BLYP run on PdAgMn₄Nb₆ [I4/mmm] (remark: doubtful: it includes the strain energy of another functional's geometry) finished: energy of mixing from Nb3Mn2Pd and Nb3Mn2Ag in the P4/mmm structure = 4.744 meV/atom